Computed values

Ga2HgSe3Te (P1, No. 1), neutral vacant tellurium site (Va_Te), 35-atom supercell, referenced to the pure elements by MACE-MPA-0 (machine-learned potential) => defect formation energy 1.56 eV